Computed values

r2SCAN gives AlS (space group I4/mcm) (at 2 GPa) a lattice parameter along the a axis of 7.483 angstrom, a cell length c of 5.702 angstrom, a crystal density of 2.456 g/cm³ and an average nearest-neighbor distance of 2.395 angstrom.
LDA predicts that VTiCN (space group R3m) (ε_[0001] = -1%, uniaxial) has a lattice parameter along the a axis of 2.933 angstrom, a cell length c of 14.25 angstrom, a crystal density of 5.859 g/cm³, an average nearest-neighbor distance of 2.055 angstrom, a shortest bond length from C to its first coordination sphere of 2.034 angstrom and a longest C–X distance (X = first-shell neighbor) of 2.083 angstrom.